orthorhombic LiRhAl₂ (space group Cmcm) by RPA on RPBE's orbitals, for r2SCAN's lowest face → γ_RPA 1.27 J/m^2